DFT results

When the H2 adsorbate on the CoAl(110) slab with mixed Al–Co termination and a pre-existing adlayer of 3.3 N(CH3)2 units per nm² (surface cell area 0.91 nm²) is calculated with rev-vdW-DF2, the hydrogen–hydrogen bond length in the adsorbate is 0.76 Å.